Simulation summary

Task: estimate the r²SCAN result for BiU2N2 (I4/mmm).
Answer: calculated Eg 0.00 eV

Q: What does r2SCANh give for BaGe2O5 (Cmce)?
A: The calculated Eg is 3.78 eV.

Q: What does HSE give for InNb3O9 (P21)?
A: The calculated Eg is 4.29 eV.

Q: What does HSE give for Ag2AsCuS4 (Pc)?
A: The calculated Eg is 1.37 eV.